formula; space group; case; functional; IP [eV]
IrSiSe; P21/c; (010) surface, ending in Si over Se, from the bulk band edges; r2SCAN; 5.81
(001) Br11Nb4Rb surface; #51; half a plane of Rb termination above Br, from the bulk band edges; HSE06; 4.71
(114) ordered Hf0.5Zr0.5O2 surface; #88; half a plane of O termination above half a plane of O and HfZr, from the bulk band edges; HSE06; 9.02
(001) Bi2GeS4 surface; #62; 2 S termination above Ge, from the bulk band edges; r2SCAN+rVV10; 6.15
(100) F3NSr3 surface; #221; Sr2NF termination above SrF2, from the bulk band edges; HSE06; 2.59
(10-11) BaCa2Te3 surface; #164; half a plane of Te termination above Ca, Te and Ba, from the bulk band edges; r2SCAN+rVV10; 4.92
(11-20) Ca4O6Pt surface; #167; Ca2O2 termination above Ca, from the bulk band edges; r2SCAN; 4.03
Ca4PdO6; R-3c; (10-11) surface, ending in Ca over O, from the bulk band edges; HSE06; 5.58